Simulation summary

Q: What does HSE give for Al2InYO6 (Pmn21)?
A: The Heyd–Scuseria–Ernzerhof (HSE06) bulk modulus B is 215 GPa, the G_HSE06 is 119 GPa and the Young's modulus calculated with HSE06 is 302 GPa.

Task: estimate the r²SCAN result for TiBeSr2O5 (Imma).
Answer: modulus of rigidity (G) 94 GPa and E 233 GPa

Task: estimate the r2SCAN+rVV10 result for Y6BaK4S12 (C2/m).
Answer: cell volume per atom 26.7 A^3/atom

Task: estimate the r2SCAN+rVV10 result for Sn2CuAs3 (Cmc21).
Answer: ΔHf -0.01 eV atom⁻¹

Task: estimate the r2SCAN+U result for the (1 1 -1) surface of GeMoO4 (P21/c).
Answer: surface energy σ 1.37 J/m²

Task: estimate the r2SCAN+rVV10 result for Cd4MgSe5 (I-4).
Answer: ΔHf -0.87 eV atom⁻¹

Q: What does r²SCAN give for the (0 1 0) surface of CdMgAgTlSe4 (Pc)?
A: The surface energy σ is 0.31 J/m².

Task: estimate the r²SCAN result for the (1 0 0) surface of TiScO3 (Pnma).
Answer: surface energy σ 1.39 J/m²

Q: What does r2SCAN+rVV10 give for Zr9Cs4N12 (P-3)?
A: The net magnetization is 0.00 μB per atom.

Q: What does r2SCANh give for Ta3LuO9 (P21/m)?
A: The calculated E_gap is 4.79 eV.

Q: What does r²SCAN give for PdMnSb4 (P2/m)?
A: The net magnetization is 0.00 μB per atom.

Task: estimate the r²SCAN result for AlTi7N8 (Fm-3m).
Answer: net magnetization 0.00 μB per atom

Q: What does r²SCAN give for a neutral N vacancy in HfMn2N (P4/nmm) (N-rich)?
A: The defect formation enthalpy ΔHf is 3.53 eV.

Task: estimate the r2SCAN+rVV10 result for the (001) surface of KIrTe3 (P21/m).
Answer: surface energy σ 0.44 J/m²

Q: What does r²SCAN give for the (11-22) surface of Al3Au2O6 (P-62m)?
A: The surface energy σ is 1.02 J/m².

Task: estimate the r²SCAN result for the (0 1 0) surface of W2Zn3TeO12 (P2/c).
Answer: ionisation energy 7.50 eV